Computed values

Calculations on an O atom (neighbours Ga at 1.86 Å (which has 5 O), Ga at 1.87 Å (5 O), Zn at 1.93 Å (4 O); 3.87 Å from the defect) at an O vacancy holding one H (charge +1; as H on metal; the missing O was bonded to 3 Ga; nearest metals Ga at 1.6 Å, Ga at 2.2 Å, Ga at 2.7 Å, Zn at 3.2 Å and Ga at 3.5 Å) in amorphous gallium zinc oxide with an atomic Ga:Zn ratio of 2:1 with LAK ΔSCF on r2SCAN geometries (remark: not checked against measurements; a learned potential made the glass; without the cell's charged background, about 0.2 eV higher per unit of positive charge) yield an O 1s binding energy relative to the average for oxygen in the defect-free film of -0.17 eV.
With rev-vdW-DF2, we obtain for the elementary step CCCH$_2$CC(O)O* + * → CCH$_2$CC(O)O* + C* on Ir(100) (remark: this method missed its lab check) an activation energy (E$_a$) relative to the adsorbed reactant state of 0.83 eV.
With r2SCAN, we obtain for an O atom (bonded to 3 In and 1 Zn; 3.94 Å from the defect) at interstitial H (charge +1; as a hydroxyl; nearest metals In at 2.5 Å, In at 2.5 Å, In at 2.7 Å, Zn at 3.0 Å and In at 3.3 Å) in amorphous In-Ga-Zn oxide (In:Ga:Zn = 2:1:2) (remark: not checked against measurements; a learned potential made the glass; without the cell's charged background, about 0.2 eV higher per unit of positive charge; with the core hole its sign may differ) an O 1s BE shift (initial state only) vs. mean O BE of the defect-free film of 0.38 eV and an O 1s BE shift (initial state only, same atom, defective minus pristine) of 0.22 eV.
With BEEF-vdW on rev-vdW-DF2 geometries, we obtain for an ordered monolayer of the amine C6H7N (R-NH2 → RNH2*, R = phenyl) on clean Pt(111) (5 molecules per nm², 2 per cell) (remark: not checked against measurements) a work function Φ of the uncoated substrate of 5.92 eV.
With r2SCAN+rVV10, we obtain for a surface O atom (bonded to 2 Ga, and to Ti of the adsorbate; 1.6 Å below the adsorbate-free surface's top heavy atom) beside the adsorbed product of the step O-H* + Ti(NMe2)4 → O-Ti(NMe2)3* + HNMe2 on OH-covered β-Ga$_2$O$_3$(010) (terminal hydroxyl density 5.8 nm⁻², bridging hydroxyl density 5.8 nm⁻²) (coverage 0.73 per nm²) (remark: the product may have lower forms) a shortest O–Ga bond of 1.83 angstrom, a max. O-Ga bond distance of 1.95 angstrom and a surface–adsorbate O–Ti bond length of 2.08 angstrom.
With r2SCAN on HSE06 geometries, we obtain for the nitrogen-vacancy pair (N$_{O}$–Vac$_{O}$) in zirconium(IV) silicate (ZrSiO$_4$) (No. 141) (charge 0, spin 1/2, about Cs symmetry, nucleus: Si with 4 O at 1.63 to 1.65 Å, 5.54 Å from the atom with the most spin) (remark: this charge is never the stable one) a Voronoi spin population of the atom of 0.003 electrons.
With DD-PBE0 on HSE06 geometries, we obtain for the manganese-vacancy pair (Mn$_{Ga}$–Vac$_{N}$) in gallium mononitride (GaN) (charge +3, spin 2, about Cs symmetry, nucleus: Ga with 4 N at 1.92 to 1.95 Å, 3.26 Å from the atom with the most spin, mean of 2 alike) a ⁶⁹Ga nuclear quadrupole coupling eQV_zz/h of -9.60 MHz and a Voronoi spin population of the atom of 0.014 electrons.
Calculations on Ti on C's site in Si2CN4 (Aea2) with DD-RSH-CAM yield a d$_{NN}$(Ti–N) at q = +2 of 1.71 angstrom, a Ti dopant offset from the lattice site at q = +2 of 1.89 angstrom, a d$_{NN}$(Ti–N) at q = +1 of 1.66 angstrom, a Ti dopant offset from the lattice site at q = +1 of 1.72 angstrom, a d$_{NN}$(Ti–N) at q = 0 of 1.70 angstrom and a Ti dopant offset from the lattice site at q = 0 of 1.10 angstrom.
With optB88-vdW//rev-vdW-DF2, we obtain for NiCl$_2$ adsorbed on the N(CH$_3$)$_2$-precovered Si-terminated NiSi$_2$(111) surface (3.5 N(CH$_3$)$_2$/nm²) (1.15 nm² cell) (remark: the same calculation in rev-vdW-DF2 missed its lab check on clean surfaces; it may split as it lands) a ΔE$_{ads}$ (negative for stable adsorption) of -2.86 eV and a change in adsorbate binding energy from the clean surface (positive = weakened, negative = strengthened) of 0.32 eV.
With r2SCAN+rVV10, we obtain for the band of the antisymmetric C-H stretch of CH3 bonded to Al and Rh (2 modes per cell) at the reacting site after the step AlMe3 → AlMe2* + Me* on clean Rh(111) (1.0 nm² cell) (remark: the product may have lower forms) a ⟨d⟩ of the stretching bonds of 1.099 angstrom and a longitudinal interatomic force constant (Cartesian IFC) of the bond of 28.8 eV/Å².
Calculations on iron replacing hafnium (Fe$_{Hf}$) in hafnon (hafnium(IV) silicate) (charge 0, spin 3, about C1 symmetry, nucleus: Hf with 8 O at 2.07 to 2.29 Å, 3.83 Å from the atom with the most spin) with PBEsol on HSE06 geometries (remark: hardly checked against measurements for such a metal; the ground state is unsure; not a gapped ground state in this method; the isotropic part lacks core polarization) yield an isotropic component of the ¹⁷⁷Hf hyperfine tensor of -1.93 MHz and an axial part (A∥ − A$_{iso}$)/2 of the ¹⁷⁷Hf hyperfine tensor of -0.12 MHz.
Calculations on the yttrium-nitrogen pair (Y$_{Al}$–N$_{i}$) in aluminium nitride (AlN) (charge 0, spin 1/2, about Cs symmetry, nucleus: Al with 4 N at 1.85 to 1.90 Å, 4.41 Å from the atom with the most spin, mean of 2 alike) with r2SCAN on HSE06 geometries yield a ²⁷Al C$_Q$ of 2.69 MHz and a Voronoi spin population of the atom of 0.002 electrons.